elemental ruthenium (P63/mmc), random distribution of Mo on the Ru sublattice, 3.1 defects per 100 lattice sites; GGA-PBEsol; typical Mo–Mo NN distance: 3.72 Å; typical nearest-neighbor distance from Mo to Ru: 2.63 Å; typical Ru–Ru NN distance: 2.62 Å